First-principles data

At the a mean-field microkinetic model on RPBE//rev-vdW-DF2 (worse than guessing on published processes) level, thermally driven atomic layer deposition of molybdenum on its own (110) surface with H2O dosed after Mo((CH3)3CN)2Cl2 (doses: 10 Pa for 2 s then 100 Pa for 10 s, with 5 s purges) (remark: this model missed its lab check; the model has no sink for the precursor's carbon, so any that stays limits growth; saturation is unsure, as dense layers rebuild the surface; no growth of Mo; that may be false, as this functional puts deposition too far uphill) shows a net areal density of Mo atoms added per cycle at 400 °C of 0.00 atoms/nm².